DFT results

tetragonal Ga3BP4 in P-4m2, no. 115 by HSE06 -> computed Eg (direct) 1.452 eV
rhombohedral ordered GaAs0.8Sb0.2 in R3m, no. 160 by HSE06 -> computed Eg (direct) 0.442 eV